First-principles data

| Crystal | Symmetry | Case | Functional | Remark | Result |
|---|---|---|---|---|---|
| gaseous InCpMe⁺ | - | singlet, cation of: (cyclopentadienyl)(methyl)indium | ωB97X-D3(BJ) | - | Hirshfeld charge on In 0.74 e; Hirshfeld charge on the Cp ligand 0.21 e; Hirshfeld charge on the CH₃ ligand 0.05 e |
| mixed Mo/S divacancy in a suspended 2H-MoS₂ monolayer | - | - | HSE06 | such values missed their lab check | donor level (+/0) above Ev 0.12 eV; donor level (+/0) below Ec 2.10 eV; ε(+1/0) vs. vacuum -6.25 eV; acceptor level (0/-) above Ev 1.19 eV; acceptor level (0/-) below Ec 1.03 eV; ε(0/-1) vs. vacuum -5.19 eV |
| O at an interstitial site in amorphous In-Ga-Zn oxide (In:Ga:Zn = 10:1:1 at. ratio) | - | site relaxing to a peroxide at q = 0, d(O–In) = 2.18, 2.26 Å on the first O and 2.16, 2.22 Å on the second, EF = E_CBM, μ_O = ½E(O₂) | HISS | a learned potential made the glass; not checked against measurements, and a related check on crystals missed; one site in one model | energy required to form the defect in charge state 0 0.99 eV; energy required to form the defect in charge state -2 -0.75 eV |
| Cl-covered Ag(111) at a coverage of 6.9 Cl atoms/nm², starting from the clean surface | - | reaction Cl(g) → Cl(surface), 0.86 nm^2 surface supercell | r²SCAN+rVV10 | this method missed its lab check | mean energy of reaction for building up this coverage from zero -3.14 eV |
| gaseous WF4Cl | - | name: chlorotetrafluorotungsten | binary-encounter-Bethe (BEB) theory on Hartree-Fock orbitals with an ωB97M-V threshold | not checked against measurements; Hartree-Fock's electronic state may differ from DFT's | rate coefficient for ionization by electron impact (Maxwell–Boltzmann distribution, k_BT_e = 2 eV) 7.7e-17 m³/s; rate coefficient for ionization by electron impact (Maxwell–Boltzmann distribution, k_BT_e = 3 eV) 7.2e-16 m³/s; rate coefficient for ionization by electron impact (Maxwell–Boltzmann distribution, k_BT_e = 5 eV) 6.2e-15 m³/s; rate coefficient for ionization by electron impact (Maxwell–Boltzmann distribution, k_BT_e = 10 eV) 4.4e-14 m³/s |
| insertion reaction MoO₂Br₂ + SiH₂ → MoO₂(SiH₂Br)Br in the gas phase | - | - | CCSD(T)//ωB97X-D3(BJ) | the same calculation in ωB97M-V missed its lab check on transition metals' reaction enthalpies; a species has a lower, rearranged form | enthalpy of reaction at 298 K -192.2 kJ mol⁻¹ |
| a-In–Ga–Zn–O with cation ratio In:Ga:Zn = 1:1:4 | - | O atom (bonded to 1 In, 1 Ga and 1 Zn; to 1 In, 1 Ga and 2 Zn without the defect; 1.74 Å from the defect) at an O vacancy (charge +2; the missing O was bonded to 1 In, 1 Ga and 1 Zn; nearest metals Ga at 1.9 Å, In at 2.1 Å, Zn at 2.3 Å, Zn at 3.2 Å and Zn at 3.3 Å) | HSE06 on r²SCAN geometries | such values missed their lab check; a learned potential made the glass; includes a lasting rearrangement of the glass | electric quadrupole coupling constant C_Q of the O-17 nucleus 4.99 MHz |
| hydrogenated amorphous silicon carbonitride (SiCN:H) with 21% H (modelled as Si46N32C26H28) | - | reaction Si-C + H2O → Si-OH + H-C of one molecule with one Si-C bond, at one 2.08 Å bond picked as typical, with the attacked Si bonded to 1 H, 1 N and 2 C, and the leaving C to 1 H and 3 Si at angles of 93°, 120° and 138° to the bond | transition-state theory on r²SCAN+rVV10 | not checked against measurements; the glass is a bond-switching model; this glass's gap and easiest reactions may be those of defects; no tunnelling or back reaction | log10 of the first-order rate constant in s⁻¹ at 400 °C for a molecule adjacent to the bond 4.0; log₁₀ k_eff (effective rate per bond in s⁻¹, equilibrium with 1 bar gas, 400 °C) -6.3; log10 of the first-order rate constant in s⁻¹ at 900 °C for a molecule adjacent to the bond 7.8; log₁₀ k_eff (effective rate per bond in s⁻¹, equilibrium with 1 bar gas, 900 °C) -1.6 |
| N₂H₄/Ru(0001) | - | - | RPBE//rev-vdW-DF2 | the same calculation in rev-vdW-DF2 missed its lab check | adsorption energy E_ads (negative = bound) -0.78 eV; formation energy with NH₃(g) and H₂(g) as reference states 1.23 eV |
| cubic GaAs | - | B_As, charge -2, atom: As with 4 Ga at 2.45 to 2.53 Å, 3.9 Å from the defect | HSE06 ΔSCF on r²SCAN geometries | such values missed their lab check; one k-point can split like atoms by about 0.3 eV | ΔBE(As 3d) vs. defect-free bulk -0.57 eV |
| wurtzite Al₀.₇₅Sc₀.₂₅N alloyed with La at 16.7% of the cation sites | - | Al₂₈Sc₁₂La₈N₄₈ SQS (one configuration), (0001) film strained biaxially by +2%, homogeneous +P to -P or reverse switching through the layered hexagonal structure | HSE06 on r²SCAN+rVV10 geometries | - | theoretical electronic band gap (at the transition state) 2.24 eV |
| Al at the Σ11 (113)[11̄0] symmetric tilt grain boundary of fcc Rh | - | Rh-site substitution, d = 1.3 Å from the GB plane, GB area per solute 0.84 nm² | r²SCAN | this method missed its lab check | energy of the segregated solute minus that of the solute on a substitutional site in bulk Rh -0.10 eV |
| β-Si₃N₄ | - | Re_Si, net magnetization 1 μB (q = 0), 0 μB (q = -1) | HSE06 | such values missed their lab check | PL FWHM (0 K, electron capture, initial charge 0) 0.49 eV; free-to-bound emission linewidth at 0 K (hole capture in charge state -1) 0.49 eV |
| the gas-phase reaction HfCpCl3 + Si(OH)(CH3)(OSiH3)2 → Hf(OSi(CH3)(OSiH3)2)CpCl2 + HCl | - | second reactant: a molecular model of a silanol beside a methyl; surface modeled: a low-k organosilicate | transition-state theory with Eckart tunneling on PW6B95-D3(BJ)//ωB97X-D3(BJ) | not checked against measurements; overstated, as the saddle lies below the reactants | log10 rate constant (cm3 molecule-1 s-1, 100 °C, high-P limit) -16.4; log10 rate constant (cm3 molecule-1 s-1, 200 °C, high-P limit) -16.7; log10 rate constant (cm3 molecule-1 s-1, 300 °C, high-P limit) -16.9; log10 rate constant (cm3 molecule-1 s-1, 400 °C, high-P limit) -17.0 |
| wurtzite ZnO | - | V_Zn, charge +1, spin 3/2, about C3v symmetry, nucleus: Zn with 4 O at 1.91 to 2.00 Å, 3.29 Å from the atom with the most spin, mean of 3 alike | HSE06 | - | ⁶⁷Zn quadrupolar coupling constant CQ -11.9 MHz; electric field gradient asymmetry parameter 0.29; atomic spin population (Voronoi partitioning) 0.000 electrons; s-orbital spin population in the atom's PAW sphere -0.001 electrons; p contribution to the site's PAW-sphere spin magnetisation -0.001 electrons; atomic d spin population ρd (PAW sphere) 0.003 electrons |
| monoclinic ZrO₂ | P2₁/c | P_O, Wyckoff position 4e, coordinated by 3 Zr and 1 O at an average distance of 2.21 Å | DD-RSH-CAM | - | shortest P–O separation, defect charge +5 1.55 Å; Δr(P) from the lattice site, q = +5 1.30 Å; shortest P–O separation, defect charge +3 1.62 Å; Δr(P) from the lattice site, q = +3 1.42 Å; shortest P–O separation, defect charge +1 1.72 Å; Δr(P) from the lattice site, q = +1 1.42 Å |